Simulation summary

B4P3Sb in P3m1 was studied in SCAN, where its calculated direct band gap equals 1.464 eV.
AgNaSe4Y2 in P2/m was studied in HSE06, where its calculated direct band gap equals 2.898 eV.
Within B3PW91, Cs2AgInCl6 double perovskite in Fm-3m is found to have a calculated direct band gap of 2.693 eV.
Within TASK, Na2Al2S3Te in C2 is found to have a calculated direct band gap of 5.039 eV.
Within HSE06, ordered Sr1.5Ca0.5NF in R-3m is found to have a calculated direct band gap of 2.404 eV.
Rb2InScS4 in P2/m was studied in LDA (VWN), where its calculated direct band gap equals 1.420 eV.
Within r2SCAN, Al3InS4Se2 in Cm is found to have a calculated direct band gap of 2.705 eV.
Within HSE06, tetragonal O3W in P4/ncc (ε = +3% along [110], all other strain components zero) (remark: doubtful) is found to have a calculated direct band gap of 1.718 eV, a strain energy Es of 15.60 meV per atom and an applied uniaxial stress (σ > 0 for tension) of 13.19 GPa. In experiments on unstrained O3W (P21/c), the smallest direct gap is 3.5 eV (direct optical gap, photoelectrochemical).
BaRuCdH6 in Cm was studied in DD-PBE0, where its calculated direct band gap equals 2.710 eV.
Al4Ga3P7 in R3m (fixed Ga3Al4As7 cell) was studied in PBEsol, where its calculated direct band gap equals 1.293 eV.
Au3SSe3Ta in R3m (fixed Ag3TaSSe3 cell) was studied in TM, where its calculated direct band gap equals 1.085 eV.
IK3O in Pm-3m was studied in HSE06, where its calculated direct band gap equals 2.252 eV.
KRbTe in P4/nmm was studied in GW (G0W0@r2SCAN), where its calculated direct band gap equals 3.498 eV.
Cu3Se3TeV in R3m was studied in HSE06, where its calculated direct band gap equals 1.851 eV.
Within r2SCAN, Mg2Cd3SSe4 in Imm2 is found to have a calculated direct band gap of 1.854 eV.
Within HSE06+D3(BJ), HfSSe in P3m1 is found to have a calculated direct band gap of 1.577 eV.